When Al2C4Ti3W3 (#156) is calculated with PET-OMat-S (machine-learned potential), the bulk modulus is 186 GPa.
When AuBa8In2 (#12) is calculated with PET-MAD-S 1.6 (machine-learned potential), the bulk modulus is 17 GPa.
In experiments on SrMoO4 (I41/a), the bulk modulus is 73 GPa. We ran r2SCAN on scheelite-type strontium molybdate (#88) and found that its bulk modulus is 73 GPa.
We ran r2SCAN+D3(BJ) on Br12Ca2HfTh (#25) and found that its bulk modulus is 24 GPa.
When CrMo5Ge2 (P-4m2) is calculated with SevenNet-l3i5 (machine-learned potential), the bulk modulus is 208 GPa.
We ran PBEsol on AgBHg2Se4 (#82) and found that its bulk modulus is 64 GPa.
We ran PBEsol on InLa3Sn3 (#12) and found that its bulk modulus is 61 GPa.
We ran PBEsol on AuCu2Zn (#22) and found that its bulk modulus is 156 GPa.